Simulation summary

wurtzite GaN [P63mc], Be on Ga's site next to Zn on Ga's site, charge -1, spin 1/2, about C1 symmetry, nucleus: Ga with 4 N at 1.94 to 1.95 Å, 1.95 Å from the atom with the most spin by HSE (remark: the isotropic part lacks core polarization) -> principal ⁶⁹Ga hyperfine value (smallest in size) -100 MHz, principal ⁶⁹Ga hyperfine value (middle in size) -101 MHz, principal ⁶⁹Ga hyperfine value (largest in size) -104 MHz
monoclinic gallia, Si-Ca pair (Si$_{\mathrm{Ga}}$–Ca$_{\mathrm{Ga}}$), charge +1, spin 1/2, on the Ga site with 4 O at a mean 1.84 Å and the Ga site with 6 O at a mean 2.00 Å, about C1 symmetry, nucleus: Ga with 6 O at 1.93 to 2.06 Å, 2.06 Å from the atom with the most spin by HSE (remark: the isotropic part lacks core polarization) -> principal ⁶⁹Ga hyperfine value (smallest in size) -45.1 MHz, principal ⁶⁹Ga hyperfine value (middle in size) -46.0 MHz, principal ⁶⁹Ga hyperfine value (largest in size) -47.4 MHz